DFT results

r2SCAN+SOC run on La3In4Ge [#140], V_Ge^{×}, 32-atom supercell, referenced to the pure elements (remark: doubtful: it includes the strain energy of another functional's geometry) finished: formation enthalpy = 0.95 eV
MACE-MPA-0 (machine-learned potential) run on HfTiMo2N2 [#74] finished: polycrystalline shear wave velocity = 3.347 km/s, elastic Debye temperature θ_D = 480.0 K